## Ru₂Ni₃Al₂Si₃ (Amm2, no. 38)
MACE-MPA-0 (machine-learned potential) results
remark: doubtful: the cell and its end members may not have kept one structure
enthalpy of mixing ΔH_mix from the Cmmm end members Ru₂Ni₃Al₅ and Ru₂Ni₃Si₅: -47.22 meV/atom